| Formula | Space group | Method | Result |
|---|---|---|---|
| Ca3C3Se | P1 | r²SCAN | shortest C–C distance 1.32 Å; NN Ca–C separation 2.46 Å; NN Ca–Se separation 2.89 Å |
| tetragonal ScTaNi4Al2 | P4/mmm | r²SCAN | NN Ni–Al separation 2.53 Å; NN Ta–Ni separation 2.53 Å; NN Sc–Ni separation 2.65 Å |
| monoclinic SrIn2Si2O8 | P2_1/c | r²SCAN | NN Si–O separation 1.62 Å; NN In–O separation 2.04 Å; NN Sr–O separation 2.50 Å |
| rhombohedral Nb2V3Mo2 | R-3m | r²SCAN | NN V–Mo separation 2.61 Å; NN Nb–Mo separation 2.69 Å |